First-principles data

SrMn(PO₄)₂ (P3̄, trigonal), at T = 600 K by r2SCAN+U → frequency below which heat is carried in 100 nm grains (50%) 172 cm-1, frequency below which heat is carried in 100 nm grains (90%) 513 cm-1
BaPdV₂O₈ (P3̄, trigonal), at T = 600 K by r2SCAN → frequency below which heat is carried in 100 nm grains (50%) 83 cm-1, frequency below which heat is carried in 100 nm grains (90%) 747 cm-1
ordered W₀.₇₅Mo₀.₂₅Te₁.₅Se₀.₅ (P6̄m2, hexagonal), at T = 600 K by r2SCAN+rVV10 → frequency below which heat is carried in 100 nm grains (50%) 64 cm-1, frequency below which heat is carried in 100 nm grains (90%) 102 cm-1
MgScGaO₄ (Imma, orthorhombic), at T = 600 K by r2SCAN → frequency below which heat is carried in 100 nm grains (50%) 115 cm-1, frequency below which heat is carried in 100 nm grains (90%) 295 cm-1